| formula | symmetry | experimental value | method | result |
|---|---|---|---|---|
| Ba₅In₅Pb | No. 187 | - | r²SCAN | atomic volume 36.7 A^3/atom |
| indium titanate (In₂TiO₅) | No. 12 | - | optB86b-vdW | theoretical minimum direct band gap 1.36 eV |
| Zn₆Ge₃Se₅S₇ | No. 1 | - | r2SCAN with independent particles and HSE06's gap | electronic contribution to the relative permittivity at the independent-particle level 6.19; difference in optical absorption threshold between polarizations 0.03 eV; theoretical maximum solar cell efficiency for a film 500 nm thick 11.5 %; optical absorption coefficient α at 589 nm 0.00 per μm |
| BeGa2Te4 | I-4 | - | r2SCAN's bands with HSE06's correction to the gap (with spin-orbit coupling) | bandgap calculated with spin–orbit coupling (SOC) 1.31 eV |
| gallium monoselenide (GaSe) | No. 164 | GaSe (hexagonal layered): smallest direct gap 2.2 eV | evGW0 from r2SCAN | smallest direct gap from eigenvalue self-consistent GW0 2.19 eV |
| BaTlBi | P3m1 | - | HSE06 | theoretical minimum direct band gap 1.04 eV |
| Ca | P63/mmc | Ca (Fm-3m): cohesive energy 178 kJ/mol; Ca (α fcc, Fm-3m): density 1550 kg/m³ (298 K) | r2SCAN+rVV10 | ρ 1.56 g/cm³; signed distance to the hull of all other phases (positive above) 2 meV atom⁻¹; cohesive energy 2.21 eV per atom; density of states at the Fermi level 1.19 per eV per atom |
| NaBaSb | P-62m | - | G0W0 from r2SCAN (with r2SCAN's spin-orbit coupling added) | theoretical smallest direct gap from G0W0 with spin-orbit coupling 1.61 eV; lowest direct bandgap relative to the fundamental bandgap (one-shot GW with spin-orbit interaction) 0.00 eV |
| Li₂HgGeTe₄ | No. 82 | - | r2SCAN+rVV10 | ρ 5.33 g/cm³; signed distance to the hull of all other phases (positive above) 15 meV atom⁻¹; cohesive energy 2.75 eV per atom |
| Cs6HgBi2 | Fm-3m | - | r2SCAN+rVV10 | formation energy from the elements -0.21 eV per atom |
| PdSeS | No. 19 | - | r²SCAN | plasmonic FOM (−Re ε/Im ε) at 633 nm 0.00; power reflection coefficient at 633 nm 47 %; visible light transmittance of a film 10 nm thick 35 % |
| lead tin tetrafluoride (PbSnF₄) | No. 39 | - | r2SCAN, of the electrons alone, at long wavelengths | refractive index anisotropy (Δn) 0.084; RI 1.897 |